Simulation summary

We ran r2SCAN on Pt at the (10-12)[1-210] symmetric tilt grain boundary of hcp Ru (one solute atom per 0.69 nm²) (remark: not checked against measurements) and found that its E(solute at its as-cleaved free-surface site) − E(solute on a substitutional site in bulk Ru) is -0.44 eV.